Experimentally, NiO (Fm-3m) has a band gap of 3.6 eV. HSEsol gives nickelous oxide (NiO) (Fm-3m) (remark: not the ground state) a theoretical bandgap energy of 2.81 eV.
r²SCAN+SOC predicts that C1 Mo2 Zn1 (R-3m) has a ΔHf of 0.02 eV atom⁻¹.
DFT (PBEsol) predicts that Ga1 Ni1 Pd1 Ti1 (F-43m) has a near-Fermi-level density of states (DOS, window half-width ≈ 0.2 eV) of 0.830 states/eV per atom, an average vF of 2.805 10⁵ m/s, a polycrystalline shear modulus in the Voigt-Reuss-Hill approximation of 30.37 GPa, a polycrystalline Young's modulus (Hill) of 86.25 GPa, a second-order elastic constant C11 of 188.6 GPa and a second-order elastic constant C12 of 175.8 GPa.
PET-OMAD-S (machine-learned potential) predicts that Mo4 Nb1 V1 (P21/m) (+2.4% biaxial strain in the (001) plane, other dimensions held) has an E(ε) − E(0) of 26.35 meV atom⁻¹ and a mean biaxial stress (tension positive) of 10.98 GPa.